a-InGaZnO4 at a low density of 5.24 g/cm³, 24 Ga atoms, defect-free, quenched sample 5
functional: HSE06 on r2SCAN geometries
remark: such values missed their lab check; a learned potential made the glass
mean absolute C_Q(⁷¹Ga) (all sites): 15.4 MHz
site-averaged magnitude of the ⁷¹Ga NMR quadrupolar coupling C_Q (23 sites with 4 O in the first coordination shell): 15.5 MHz